Task: estimate the HSE06 on r2SCAN geometries result for an In atom (neighbours O at 2.03, 2.13, 2.23 and 2.26 Å; nearest metal Zn at 2.82 Å; 2.15 Å from the defect) with the most spin in its sphere at an O vacancy (charge +1; the missing O was bonded to 1 In, 1 Ga and 1 Zn; nearest metals In at 2.1 Å, Ga at 2.2 Å, Zn at 2.4 Å, Zn at 3.2 Å and Ga at 3.2 Å) in In-Ga-Zn oxide (amorphous, 1:3:6 metal atomic ratio) (remark: not checked against measurements; a learned potential made the glass; it may ionize in a larger cell; this method's Ga and In couplings were 30 to 70% too small in two measured radicals; the isotropic part lacks core polarization; this form is never the stable one in HSE06).
Answer: a_iso(¹¹⁵In) 4923 MHz, principal value of A(¹¹⁵In) with the smallest magnitude 4830 MHz, principal value of A(¹¹⁵In) with the second-largest magnitude 4831 MHz and largest-magnitude eigenvalue of the In-115 hyperfine matrix 5107 MHz

Q: What does ωB97X-D3(BJ) give for SiH3N(CH3)2 + Al(CH3)3 → SiH2(CH3)(N(CH3)2) + AlH(CH3)2 (ligand exchange, gas phase)?
A: The Si–H interatomic distance for the bond that reacts in the first reactant is 1.49 Å, the Mayer bond order (MBO) of the reactive Si–H bond in the first reactant is 0.95, the q_Hirshfeld(Si) in the first reactant is 0.34 e, the internuclear distance of the reacting Al–C bond in the second reactant is 1.96 Å, the Mayer bond order of the reacting Al-C bond in the second reactant is 1.05 and the q(Al) (Hirshfeld, second reactant) is 0.59 e.

Task: estimate the r2SCAN+rVV10 result for a restructured fluorinated (10-10)-oriented wurtzite ZnO surface with F, after exchanging 4.5 × 10¹⁴ O atoms/cm² for 2 F apiece (1.34 nm² cell) (remark: a rebuilt layer, which a real surface needn't reach; from a provisional projection).
Answer: average F–Zn ICOHP of added F bonded to 2 Zn -1.70 eV and average covalent bond order ICOBI between F and Zn for newly added F bonded to 2 Zn 0.19

Q: What does r2SCAN + a Boltzmann size-effect model give for AuCu3-type LaSn3 ((111) top surface, current in that plane and perpendicular to [10-1], single crystal with fully diffuse surfaces) (remark: not checked against measurements; its bulk resistivity comes from a calculation that missed its lab check; the lattice has imaginary phonons at 295 K in one or more functionals)?
A: The 295 K resistivity of a square nanowire, 5 nm × 5 nm cross-section is 45.0 μΩ-cm, the 295 K resistivity of a square nanowire, 10 nm × 10 nm cross-section is 35.5 μΩ-cm and the 295 K resistivity of a square nanowire, 20 nm × 20 nm cross-section is 30.9 μΩ-cm.

Q: What does DFT-r2SCAN give for an unsupported 1.72-nm-thick nanosheet with (100) faces, made of TaAs (#109) (10 atomic layers) (remark: this method missed its lab check on elements' work functions)?
A: The electron work function is 4.79 eV.

Q: What does rev-vdW-DF2 give for adsorbed SiH3SiH2 on Si-terminated Mo5Si3(110) (remark: this method missed its lab check)?
A: The formation energy ΔEf with respect to gaseous SiH4 and H2 is -1.42 eV.

Task: estimate the DFT-r2SCAN result for Y2C3 (#220) (r2SCAN structure).
Answer: ballistic conductance per unit area across the (001) plane 0.133 ×10¹⁵ S/m², ballistic conductance per unit area across the (110) plane 0.136 ×10¹⁵ S/m² and ballistic conductance per unit area across the (111) plane 0.138 ×10¹⁵ S/m²

Task: estimate the ωB97X-D3(BJ) result for the transition state of the gas-phase protolysis Cu(hfac)(vtms) + HCl → Cu(vtms)Cl + Hhfac (singlet path; Hhfac: hexafluoroacetylacetone (enol), hfac: hexafluoroacetylacetonate, vtms: vinyltrimethylsilane, SiC5H12).
Answer: distance between the Cu and O atoms of the bond being broken 1.98 Å, Mayer bond order for the Cu-O bond being cleaved 0.46, distance between the H and Cl atoms of the bond being broken 1.40 Å, Mayer bond order for the H-Cl bond being cleaved 0.73, Cu-Cl distance (forming bond) 2.41 Å and Mayer bond index for the forming Cu-Cl bond 0.42

Q: What does r2SCAN+rVV10 give for the reaction Hf(NEtMe)4 → C12H31HfN4* + H* (by C-H scission, on the surface's metal atoms; Hf(NEtMe)4 = tetrakis(ethylmethylamido)hafnium) on (2×1)-O/W(110) with 1/2 ML of O at 3-fold sites (1.13 nm² cell) (remark: this method missed its lab check on barriers; crowded by its periodic images)?
A: The energy barrier with respect to the adsorbed state is 0.48 eV and the apparent activation energy relative to the separated reactants is -2.25 eV.

Task: estimate the r2SCAN+rVV10 result for the etch step (*O)2SnF2 + HCl(g) → (*O)SnClF2 + *OH (HCl breaking the Sn-O back bond; once the site has reacted with 1 HF; Sn in place of the reacting Si atom; the site also has a dative bond to *OH) on α-cristobalite SiO2(101) with 4.9 single silanols per nm² (1.63 nm² cell) (remark: not checked against measurements).
Answer: energy of reaction from isolated reactants to product at the most favorable site sampled -1.15 eV

Task: estimate the harmonic transition-state theory on optB88-vdW//rev-vdW-DF2 result for the fragmentation of surface-bound Mo(HCl)NCl3 into surface-bound MoNCl3 and HCl on the (001) face of beta-Mo2N terminated by molybdenum and nitrogen (remark: the same calculation in rev-vdW-DF2 missed its lab check on barriers; only an estimate, as no saddle converged).
Answer: lg(k_fwd/s⁻¹) at 200 °C 10.5, lg(k_fwd/s⁻¹) at 300 °C 10.9, lg(k_fwd/s⁻¹) at 400 °C 11.1 and log₁₀(k_−1/s⁻¹), reverse step, per site with θ = 1 for each reacting adsorbate, T = 300 °C 7.4

Task: estimate the rev-vdW-DF2 result for W substituting for S in an isolated 2H-WS2 monolayer biaxially compressed by 2% (remark: the same atoms are lower as another defect; such values missed their lab check).
Answer: donor level (+1/0) above Ev 0.66 eV, donor level (+1/0) below Ec 1.22 eV, CTL (+1/0) w.r.t. vacuum -5.19 eV, acceptor level (0/−1) above Ev 1.73 eV, acceptor level (0/−1) below Ec 0.14 eV and CTL (0/-1) w.r.t. vacuum -4.11 eV